DFT results

## InGaZnO₄ (amorphous, low density, 5.53 g/cm³), Ga atom (bonded to 4 O at 1.83 to 1.90 Å) (the 3rd highest in coupling of 4 such), defect-free, quenched sample 2
LAK on r2SCAN geometries results
remark: such values missed their lab check; a learned potential made the glass
⁷¹Ga quadrupolar coupling constant C_Q: 14.2 MHz